r²SCAN run on Ti-Cu-Al compound Ti3Cu2Al4 (No. 12), (010) slab, film 8.5 angstroms in thickness finished: work function = 4.52 eV
HSE06 run on InAl7PAs7 (No. 8), neutral phosphorus antisite on the arsenic site (P_As) (site 4 of 5), 32-atom host supercell, chemical potentials taken from the elemental phases (remark: doubtful: it includes the strain energy of another functional's geometry) finished: defect formation energy = -0.09 eV
SCAN run on Fe-Co compound Fe3Co5 (No. 156), gold dopant on a cobalt site (Au_Co) (site 1 of 5), 20% Au-doped finished: density of states within about 0.4 eV of the Fermi level = 0.869 states/eV per atom, spin polarisation near the Fermi level = -67.91 %, largest spin moment on one atom = 2.897 μB
HSE06 run on lanthanum manganese gallium selenide La3MnGaSe7 (No. 173), chlorine dopant on a selenium site (Cl_Se) (site 2 of 3), 1 out of 28 (remark: not the ground state) finished: substitution energy = 0.73 eV
PBEsol run on langasite-type Sr3Al3Si2NbO14 finished: onset of strong absorption (10 per μm) = 4.167 eV, reflectance at 589 nm = 9.742 %, refractive index at 589 nm = 1.907, extinction coefficient at 589 nm = 0.000, refractive index at 193 nm = 1.939, extinction coefficient at 193 nm = 0.326
rigid-ion Morse (force field) run on Zr2SiGeO8 (No. 119) finished: elastic Debye temperature = 655.8 K
r2SCAN+D3(BJ)-ATM run on lanthanum bismuth selenide La3BiSe2 (No. 164), (10-10) slab, film 7.6 angstroms in thickness finished: electron affinity = 2.94 eV
PET-OMat-S (machine-learned potential) run on MnPt5 (Cmmm), (100) surface, 7.7 Å film finished: surface energy = 1.96 J/m2
PBEsol run on Ti-Co-Al compound TiCoAl (No. 63) finished: elastic Debye temperature = 537.6 K
r²SCAN run on Y-Au-Al compound Y3Au2Al3 (No. 189) finished: lattice constant a = 7.344 Å, lattice constant c = 3.840 Å
HSE06 run on pyroxene SrCoGe2O6 finished: largest spin moment on one atom = 2.719 μB
SCAN+rVV10 run on magnesium zirconium titanium oxide Mg2ZrTiO6 (No. 99), indium dopant on a titanium site (In_Ti), 1 out of 4 (remark: doubtful: the moment doesn't fit the electron count, so bands are partly filled on this k-mesh) finished: theoretical widest gap near the Fermi level = 3.785 eV, theoretical gap between filled and empty levels = 0.000 eV
vdW-DF-C09 run on chromium manganese oxide Cr3Mn3O8 (No. 12), neutral missing manganese atom (v_Mn) (4-fold site), 28-atom host supercell, chemical potentials taken from the elemental phases (remark: not the ground state; doubtful: it includes the strain energy of another functional's geometry) finished: defect formation energy = 1.21 eV
vdW-DF3-opt2 run on Ta-Ir compound TaIr (No. 51) finished: density of states within about 0.4 eV of the Fermi level = 0.779 states/eV per atom
PBEsol run on Y-Ru-Cu compound Y4RuCu3 (No. 123), (110) slab, film 9.6 angstroms in thickness finished: work function = 3.41 eV
r²SCAN run on iridium, neutral vacancy (v_Ir), cell size N_atoms = 27 finished: mean outward shift of the defect site's first shell of neighbours = -0.031 Å, largest shift of a host atom = 0.031 Å
r²SCAN run on InGa4As2Sb3 (No. 119), tellurium dopant on an antimony site (Te_Sb) (next to 4 Ga), 1 out of 15 finished: lattice constant a = 4.271 Å, lattice constant c = 30.40 Å, mean distance from the doped site to its 4 nearest neighbours = 2.740 Å, change in volume per atom = 0.884 %
r²SCAN run on La10Ge3As3 (P-62m), Si substituting for Ge, 1 in 6 finished: substitution energy = 0.45 eV
HSE06 run on lanthanum iron aluminum carbide La2Fe2Al2C (No. 12), (010) slab, film 10.5 angstroms in thickness finished: density of states within about 0.2 eV of the Fermi level = 0.373 states/eV per atom
r²SCAN run on Mg-Au-Cu compound MgAu14Cu (No. 123), zinc dopant on a gold site (Zn_Au) (site 4 of 5), 1 out of 28 finished: lattice constant a = 5.788 Å, lattice constant c = 8.129 Å, mean distance from the doped site to its 12 nearest neighbours = 2.822 Å, change in volume per atom = -0.622 %
PBEsol run on L12 ZrPt3 (No. 221), (111) slab, film 4.6 angstroms in thickness finished: density of states within about 0.2 eV of the Fermi level = 1.016 states/eV per atom
HISS run on InGa3Al2As6 (Pm), neutral In-on-Ga antisite (site 1 of 3), 48-atom cell finished: theoretical widest gap near the Fermi level = 1.772 eV, theoretical gap between filled and empty levels = 1.772 eV
MACE-MPA-0 (machine-learned potential) run on AlInV2O8 (C2/m) finished: bulk modulus = 88 GPa
HSE06 run on Ag2CdSiS3Se (No. 8), iodine dopant on a selenium site (I_Se), 1 out of 4 (remark: doubtful: it includes the strain energy of another functional's geometry) finished: substitution energy = 1.98 eV
r2SCAN+rVV10 run on Y8Ge3TeSe4 (R-3m), neutral B interstitial, 32-atom cell, from the pure elements finished: defect formation energy = 2.35 eV
r²SCAN run on Ag-Zn-Bi compound AgZnBi (No. 12) finished: lattice constant a = 8.064 Å, lattice constant b = 4.608 Å, lattice constant c = 8.107 Å
PET-MAD-S 1.6 (machine-learned potential) run on TaWNb2Si4P4 (No. 107) finished: transverse speed of sound in a polycrystal = 3.558 km/s, elastic Debye temperature = 478.9 K
rVV10 run on CuAlTe2 (Pm), sheet, 3 layers finished: cleavage energy = 0.40 J/m2
HSE06 run on CsVSSe2 (No. 2) (remark: doubtful: the cell's symmetry or starting geometry may have kept it from a lower structure) finished: energy of formation = -1.09 eV/atom
rev-vdW-DF2 run on InGa5S8 (P2/m) finished: energy of formation = -0.64 eV/atom
PBEsol run on Au6Sn2Bi (C2/c), Mn substituting for Bi, 1 in 4 finished: substitution energy = 0.64 eV
HSE06 run on Ni2AlP (P21/c) (remark: doubtful: it includes the strain energy of another functional's geometry) finished: energy of formation = -0.62 eV/atom